compound	system	theory	remark	core-level W 4f binding-energy shift (relative to the perfect crystal) [eV]
2H-tungsten disulfide	H-H pair (Hᵢ–Hᵢ), 2H polytype, at the measured lattice, charge 0, atom: W with 6 S at 2.38 to 2.41 Å, 4.7 Å from the defect	PBEsol ΔSCF on r²SCAN geometries	such values missed their lab check, which had only other elements	-0.03